Calculated properties

Crystal; Symmetry; System; Theory; Remark; Result
orthorhombic PtCo2Y5; Fmmm; substitutional Fe on the Co site, sublattice concentration 1/8; DFT-PBEsol; -; energy of substitution 0.5 eV
In2MnNiO6; P21/c; (010) surface, 8.0 Å film; DFT-PBEsol; -; highest spin moment of any atom 2.628 μ_B
ScCu2Al; Fm-3m; -; AM05; -; "DOS near E_F (about ±0.2 eV) 0.382 states/eV per atom; average Fermi velocity 5.662 10⁵ m/s"
orthorhombic AuFrSe; Cmcm; (100)-oriented surface, film 3.6 angstroms in thickness; r2SCAN+D4; -; electron affinity 2.0 eV
Li4Si2Se5S; Cm; -; PET-OMAD-S (machine-learned potential); -; formation enthalpy -0.9 eV atom⁻¹
hexagonal Pd6ZrSi4; P-6m2; substitutional Ni on the Pd site (4-fold site), sublattice concentration 1/18; DFT-r2SCAN; -; DOS near E_F (about ±0.4 eV) 0.382 states/eV per atom
NbCoGe; Pnma; (001) surface, 10.6 Å film; vdW-DF3-opt2; doubtful: it includes the strain energy of another functional's geometry; surface energy 3.0 J m⁻²
monoclinic Rh8CaSr3; Cm; neutral Sr-site vacancy (next to 12 Rh and 4 Sr), relative to the pure elements, supercell of 36 atoms; DFT-PBEsol; -; E_form 3.0 eV
triclinic Ga3InPAs3; P1; (010)-oriented surface, film 8.1 angstroms in thickness; HSEsol; -; ionization potential (IP) 5.5 eV
SbSeCl; R-3m; sheet, 1 layer; SevenNet-0+D3(BJ) (machine-learned potential); -; cleavage energy E_cl 0.3 J m⁻²
tetragonal AlGa3Ir4Ca2; P-4m2; substitutional Zn on the Ga site (4-fold site), sublattice concentration 1/12; DFT-r2SCAN; -; energy of substitution 0.7 eV
V2WFe; Fm-3m; (110) surface, 4.2 Å film; HSE12; -; workfunction 4.6 eV
trigonal Au2Pt3; P-3m1; -; BLYP; -; DOS near E_F (about ±0.4 eV) 0.946 states/eV per atom
tetragonal TiZrN2; P4mm; substitutional C on the N site (site 1 of 8), 6.25% C-doped; DFT-r2SCAN; -; "a-axis lattice constant 3.148 Å; lattice parameter c 17.73 Å; mean dopant–neighbour distance over the 6 closest atoms 2.243 Å; lattice volume change on a per-atom basis 0.494 %"
tetragonal Ir4ScSr2Ge3; P-4m2; substitutional Al on the Ge site (4-fold site), sublattice concentration 1/12; SOGGA; -; DOS near E_F (about ±0.4 eV) 0.406 states/eV per atom
VNICl3; -; sheet; DFT-r2SCAN; -; electron affinity 5.5 eV
orthorhombic ZnCu2Au; Pmm2; (110)-oriented surface, film 8.7 angstroms in thickness; DFT-HSE06; -; computed band gap E_g 0.0 eV
monoclinic Ti5RbSe8; C2/m; neutral Se-site vacancy (site 1 of 4), 28-atom supercell; DFT-HSE06; -; DOS near E_F (about ±0.4 eV) 0.397 states/eV per atom
monoclinic BaSe2O5 (barium diselenite); C2/c; -; HSE06+D3; -; "a-axis lattice constant 14.92 Å; lattice parameter b 4.848 Å; lattice parameter c 9.289 Å; calculated density 4.668 g/cm3; average nearest-neighbor distance 1.830 Å; β (conventional cell) 127.4 degrees"
monoclinic ZnHg2Cd2Se3S2; Cm; -; PBEsol+D3; doubtful: it includes the strain energy of another functional's geometry; mixing energy relative to Cd2Hg2ZnS5 and Cd2Hg2ZnSe5 in the Cm structure 2.706 meV per atom
tetragonal PoSe; P4/mmm; -; DFT-HSE06; doubtful: the cell and its end members may not have kept one structure; alloy formation energy referenced to the Pm-3m phases of polonium and selenium -70.93 meV per atom
tetragonal Rh5ZrSc4; P4/mmm; -; DFT-r2SCAN; -; "a-axis lattice constant 3.194 Å; lattice parameter c 16.49 Å; calculated density 7.758 g/cm3; average nearest-neighbor distance 2.787 Å; shortest interatomic distance 2.773 Å"
tetragonal Ga2AgLiS4; I-4; -; optB88-vdW; -; m_e* 0.23 m_0
monoclinic GaSc3Y2N6; C2/m; (100)-oriented surface, film 20.6 angstroms in thickness; DFT-HSE06; -; electron affinity 2.1 eV
monoclinic ZnNa2GeO4; Pc; substitutional S on the O site (site 1 of 4), sublattice concentration 1/16; DD-r2SCANH; -; "computed widest DOS gap near the Fermi level E_F 5.715 eV; computed occupied-unoccupied gap 5.715 eV"
orthorhombic ZnMgSe2; Pna2_1; (110)-oriented surface, film 10.7 angstroms in thickness; DFT-HSE06; -; computed lowest direct band-gap energy E_dir 2.888 eV
orthorhombic CaGe2O5; Pbam; substitutional Bi on the Ca site, sublattice concentration 1/4; DFT-r2SCAN; -; "a-axis lattice constant 7.406 Å; lattice parameter b 8.407 Å; lattice parameter c 5.773 Å; mean dopant–neighbour distance over the 8 closest atoms 2.462 Å; lattice volume change on a per-atom basis 3.530 %"
tetragonal Zn3AgPt12; P4/mmm; neutral Pt-site vacancy (site 4 of 5), 32-atom supercell; DFT-PBEsol; -; DOS near E_F (about ±0.4 eV) 0.760 states/eV per atom
Sc2AgAuAl2; P3; -; DFT-PBEsol; -; DOS near E_F (about ±0.4 eV) 0.422 states/eV per atom
tetragonal Y2O2BrI; P4mm; substitutional Se on the Br site, sublattice concentration 1/4; rVV10; -; total magnetic moment per cell 1 μ_B
rhombohedral NiCoTaSi3; R3m; substitutional Au on the Co site, sublattice concentration 1/4; DFT-HSE06; doubtful: the average over energy may be far from the value at the Fermi level itself, and can even change the other way; DOS near E_F (about ±0.4 eV) 0.195 states/eV per atom
CdSn2As2; R-3m; (11-20) surface, 6.1 Å film; DFT-r2SCAN; -; "average nearest-neighbor distance 2.688 Å; film thickness measured between the outermost atomic centers 3.934 Å; shortest interatomic distance 2.665 Å"